Simulation summary

pristine (111) facet of Ni, ordered monolayer of the phosphonic acid C8H19O3P (R-PO(OH)2 → RPO3* + H2, R = octyl), coverage 3.85 molecules nm⁻², 1 per surface cell; r2SCAN+rVV10 on rev-vdW-DF2 geometries (remark: not checked against measurements; uncertain by about 0.2 μB); change in spin moment of the ferromagnetic slab upon adsorption 0.3 μB per molecule